Calculated properties

When the (100) surface of Cs2TeCl4Br2 (space group I4/mmm) (7.5 Å film) is calculated with PBEsol, the surface energy per unit area is 0.08 J m⁻².

When the (001) surface of AgAl3 (space group P4/nmm) (15.8 Å film) is calculated with PET-OMAD-S (machine-learned potential), the surface energy per unit area is 1.15 J m⁻².

We ran HSE06 on a (100) slab of intermetallic Au6Ag2Zn3 (space group C2/m) (4.6 Å film) (remark: doubtful: it includes the strain energy of another functional's geometry) and found that its surface energy per unit area is 0.95 J m⁻².

We ran PET-OMat-S (machine-learned potential) on a (11-20) slab of intermetallic MnFeCoNi (space group P3m1) (4.9 Å film) and found that its surface energy per unit area is 2.48 J m⁻².

When a (100) slab of intermetallic FePtNi2 (space group I4/mmm) (3.6 Å film) is calculated with PBEsol, the surface energy per unit area is 2.50 J m⁻².

We ran r2SCAN on a (100) slab of SrCuNiP2 (strontium copper nickel phosphide) (space group I-4m2) (10.0 Å film) and found that its surface energy per unit area is 1.06 J m⁻².

When a (001) slab of FeCo3Ge (iron cobalt germanide) (space group Cmcm) (7.9 Å film) is calculated with MS-B86bl (remark: doubtful: it includes the strain energy of another functional's geometry), the surface energy per unit area is 2.08 J m⁻².

We ran SevenNet-l3i5 (machine-learned potential) on a (11-20) slab of intermetallic Ce2In (space group P6_3/mmc) (8.1 Å film) and found that its surface energy per unit area is 0.39 J m⁻².

We ran HSE06 on a (11-20) slab of intermetallic CoPdNi2 (space group R3m) (7.7 Å film) (remark: doubtful: it includes the strain energy of another functional's geometry) and found that its surface energy per unit area is 1.17 J m⁻².

When the (10-10) surface of TiMn2O6 (space group P-31m) (4.1 Å film) is calculated with r2SCAN (remark: not the ground state), the surface energy per unit area is 2.40 J m⁻².

When a (10-10) slab of MgZn2-type KNa2 (19.0 Å film) is calculated with HSE06 (remark: doubtful: it includes the strain energy of another functional's geometry), the surface energy per unit area is 0.16 J m⁻².

When the (11-20) surface of CaZnAsH (space group R-3m) (6.1 Å film) is calculated with r²SCAN+SOC (remark: doubtful: it includes the strain energy of another functional's geometry), the surface energy per unit area is 0.75 J m⁻².